Computed values

Q: What does r2SCAN+U give for tetragonal CoMnAlO4 (P4_122, tetragonal) (temp. 300 K)?
A: The lattice thermal conductivity along the a axis within a single 100 nm grain is 8.6 W m-1 K-1, the lattice contribution to the thermal conductivity along b within one grain of size 100 nm is 8.6 W m-1 K-1 and the phonon thermal conductivity in the c direction inside one 100 nm grain is 7.5 W m-1 K-1.

Task: estimate the r2SCAN+rVV10 result for beta-hafnium nitride bromide (temp. 300 K).
Answer: lattice thermal conductivity along the a axis within a single 100 nm grain 13 W m-1 K-1, lattice contribution to the thermal conductivity along b within one grain of size 100 nm 13 W m-1 K-1 and phonon thermal conductivity in the c direction inside one 100 nm grain 0.68 W m-1 K-1

Task: estimate the r²SCAN result for Bi2Mg4O9 (P-3c1) (at 300 K).
Answer: lattice thermal conductivity along the a axis within a single 100 nm grain 4.2 W m-1 K-1, lattice contribution to the thermal conductivity along b within one grain of size 100 nm 4.2 W m-1 K-1 and phonon thermal conductivity in the c direction inside one 100 nm grain 4.0 W m-1 K-1

Task: estimate the r2SCAN+U result for MnTaMoO6 (P42nm) (at 300 K).
Answer: lattice thermal conductivity along the a axis within a single 100 nm grain 3.8 W m-1 K-1, lattice contribution to the thermal conductivity along b within one grain of size 100 nm 3.8 W m-1 K-1 and phonon thermal conductivity in the c direction inside one 100 nm grain 2.7 W m-1 K-1

Q: What does r²SCAN give for monoclinic CaMg2F6 (C2/m, monoclinic) (temp. 600 K)?
A: The lattice thermal conductivity along the a axis within a single 100 nm grain is 2.1 W m-1 K-1, the lattice contribution to the thermal conductivity along b within one grain of size 100 nm is 3.1 W m-1 K-1 and the phonon thermal conductivity in the c direction inside one 100 nm grain is 2.1 W m-1 K-1.

Task: estimate the r²SCAN result for MgBe2S3 (Cc) (at 600 K).
Answer: lattice thermal conductivity along the a axis within a single 100 nm grain 6.3 W m-1 K-1, lattice contribution to the thermal conductivity along b within one grain of size 100 nm 6.1 W m-1 K-1 and phonon thermal conductivity in the c direction inside one 100 nm grain 6.3 W m-1 K-1

Task: estimate the r2SCAN+rVV10 result for CsRbVS3 (C2/m) (at 300 K).
Answer: lattice thermal conductivity along the a axis within a single 100 nm grain 0.62 W m-1 K-1, lattice contribution to the thermal conductivity along b within one grain of size 100 nm 0.80 W m-1 K-1 and phonon thermal conductivity in the c direction inside one 100 nm grain 0.59 W m-1 K-1

Task: estimate the r²SCAN result for trigonal Li3LaAs2 (P-3m1, trigonal) (temp. 300 K).
Answer: lattice thermal conductivity along the a axis within a single 100 nm grain 2.8 W m-1 K-1, lattice contribution to the thermal conductivity along b within one grain of size 100 nm 2.8 W m-1 K-1 and phonon thermal conductivity in the c direction inside one 100 nm grain 2.1 W m-1 K-1

Q: What does r²SCAN give for LiBa2B5O10 (P21/m) (at 300 K)?
A: The lattice thermal conductivity along the a axis within a single 100 nm grain is 2.7 W m-1 K-1, the lattice contribution to the thermal conductivity along b within one grain of size 100 nm is 1.0 W m-1 K-1 and the phonon thermal conductivity in the c direction inside one 100 nm grain is 1.3 W m-1 K-1.

Q: What does r²SCAN give for monoclinic CuInSeS (Cc, monoclinic) (temp. 300 K)?
A: The lattice thermal conductivity along the a axis within a single 100 nm grain is 2.4 W m-1 K-1, the lattice contribution to the thermal conductivity along b within one grain of size 100 nm is 2.4 W m-1 K-1 and the phonon thermal conductivity in the c direction inside one 100 nm grain is 2.6 W m-1 K-1.

Task: estimate the r2SCAN+rVV10 result for tetragonal AuAlSe2 (P4_2/m, tetragonal) (temp. 300 K).
Answer: lattice thermal conductivity along the a axis within a single 100 nm grain 1.1 W m-1 K-1, lattice contribution to the thermal conductivity along b within one grain of size 100 nm 1.1 W m-1 K-1 and phonon thermal conductivity in the c direction inside one 100 nm grain 3.1 W m-1 K-1

Q: What does r2SCAN+rVV10 give for defect chalcopyrite cadmium gallium telluride (temp. 300 K)?
A: The lattice thermal conductivity along the a axis within a single 100 nm grain is 1.9 W m-1 K-1, the lattice contribution to the thermal conductivity along b within one grain of size 100 nm is 1.9 W m-1 K-1 and the phonon thermal conductivity in the c direction inside one 100 nm grain is 2.1 W m-1 K-1.

Q: What does r2SCAN+rVV10 give for monoclinic zirconium(IV) chloride (P2/c, monoclinic) (temp. 300 K)?
A: The lattice thermal conductivity along the a axis within a single 100 nm grain is 0.45 W m-1 K-1, the lattice contribution to the thermal conductivity along b within one grain of size 100 nm is 0.46 W m-1 K-1 and the phonon thermal conductivity in the c direction inside one 100 nm grain is 0.92 W m-1 K-1.

Task: estimate the r2SCAN+U result for tetragonal CoFeAlO4 (P4_122, tetragonal) (temp. 600 K).
Answer: lattice thermal conductivity along the a axis within a single 100 nm grain 5.0 W m-1 K-1, lattice contribution to the thermal conductivity along b within one grain of size 100 nm 5.0 W m-1 K-1 and phonon thermal conductivity in the c direction inside one 100 nm grain 5.7 W m-1 K-1

Task: estimate the r2SCAN+rVV10 result for monoclinic AlTeS3 (P2_1/c, monoclinic) (temp. 300 K).
Answer: lattice thermal conductivity along the a axis within a single 100 nm grain 0.64 W m-1 K-1, lattice contribution to the thermal conductivity along b within one grain of size 100 nm 0.83 W m-1 K-1 and phonon thermal conductivity in the c direction inside one 100 nm grain 1.4 W m-1 K-1

Q: What does r2SCAN+rVV10 give for tetragonal SrInAlTe4 (P4/nbm, tetragonal) (temp. 600 K)?
A: The lattice thermal conductivity along the a axis within a single 100 nm grain is 0.60 W m-1 K-1, the lattice contribution to the thermal conductivity along b within one grain of size 100 nm is 0.60 W m-1 K-1 and the phonon thermal conductivity in the c direction inside one 100 nm grain is 0.93 W m-1 K-1.